Computed values

## Te-doped tetragonal HfO2 (P42/nmc) with 3.12% of the cation sites substituted, stress-free, one quasi-random Hf31TeO64 cell
r2SCAN+rVV10 results
average Bader charge of Te: 2.50 e
average Bader charge of Hf: 2.74 e
average Bader charge of O: -1.36 e